r2SCAN predicts that a (110)-oriented palladium(IV) fluoride surface (I41md) (slab thickness = 9.3 Å) (remark: doubtful: the gap is so narrow that the bands may be crossed or inverted) has a calculated smallest direct gap of 0.148 eV.
r2SCAN gives the (0001) surface of β-Ge3N4 (P63/m) (7.8 Å film) a calculated smallest direct gap of 1.189 eV.